DFT results

F at the Mo(110)/TiN(001) coincidence interface (one solute per 0.84 nm² of interface, lattice-matched at 12:10 surface cells with a 26.2° twist, mismatch strain of -1.9% and -4.1% taken up by TiN) was studied in r2SCAN (remark: not checked against measurements; an idealized interface, with no sites tried inside the TiN; the fracture surfaces are metastable), where its fracture-surface segregation energy of a solute from a substitutional site in bulk Mo to the TiN fracture surface, negative if bound equals -5.74 eV.
Within r2SCAN, Cl solute at the Σ5(310)[001] STGB in bcc Mo (solute concentration at the boundary of 1 atom/0.78 nm²) (remark: not checked against measurements) is found to have a surface binding energy of the solute relative to a substitutional site in bulk Mo, negative for binding, for the site inherited from the cleaved boundary of -6.31 eV.